Ga₂S₃ (gallium(III) sulfide) (space group Imm2, #44) (bands: hse06, direction: fastest, kelvin: 600, field: 100, length: 50) was studied in ensemble Monte Carlo (on r²SCAN's valleys corrected by HSE06), where its maximum of the electron velocity–field curve at 600 K equals 0.97 10⁷ cm/s, its field required for 90% of maximum electron velocity at 600 K equals 73 kV/cm, its relative decrease in electron velocity between the peak-velocity field and twice that field at 600 K equals 15 %, its electron v_d at 100 kV/cm, 600 K equals 0.97 10⁷ cm/s, its electron ⟨E⟩ at 100 kV/cm, 600 K equals 0.252 eV and its electron ⟨v⟩ over the first 50 nm travelled at F = 100 kV/cm and T = 600 K equals 1.10 10⁷ cm/s.
CdGeP₂ (cadmium germanium phosphide) (space group Pna2₁, #33) (bands: hse06, direction: fastest, kelvin: 600, field: 100, length: 50) was studied in ensemble Monte Carlo (on r²SCAN's valleys corrected by HSE06) (remark: with couplings borrowed from higher states, still rising where the simulation ends), where its maximum of the electron velocity–field curve at 600 K equals 0.42 10⁷ cm/s.
Within ensemble Monte Carlo (on r²SCAN's valleys corrected by HSE06), Zn4BeO5 (space group P21) (bands: hse06, direction: fastest, kelvin: 600, field: 100, length: 50) is found to have a maximum of the electron velocity–field curve at 600 K of 2.18 10⁷ cm/s, a field required for 90% of maximum electron velocity at 600 K of 380 kV/cm, an electron v_d at 100 kV/cm, 600 K of 0.65 10⁷ cm/s, an electron ⟨E⟩ at 100 kV/cm, 600 K of 0.091 eV, an electron ⟨v⟩ over the first 50 nm travelled at F = 100 kV/cm and T = 600 K of 0.62 10⁷ cm/s and a μ_e along the field (Monte Carlo, 600 K) of 71 cm² V⁻¹ s⁻¹.
Within ensemble Monte Carlo (on r²SCAN's valleys corrected by HSE06), P₂O₅ (phosphorus pentoxide) (space group Fdd2, #43) (bands: hse06, direction: fastest, kelvin: 600, field: 100, length: 50) is found to have a maximum of the electron velocity–field curve at 600 K of 1.55 10⁷ cm/s, a field required for 90% of maximum electron velocity at 600 K of 1100 kV/cm, a threshold field E_th for peak electron velocity at 600 K of 1700 kV/cm, a relative decrease in electron velocity between the peak-velocity field and twice that field at 600 K of 21 %, an electron v_d at 100 kV/cm, 600 K of 0.23 10⁷ cm/s and an electron ⟨E⟩ at 100 kV/cm, 600 K of 0.083 eV.